First-principles data

- tetragonal LaNiRhSn2 in P4/nmm, no. 129: HSE06 theoretical band gap 0.00 eV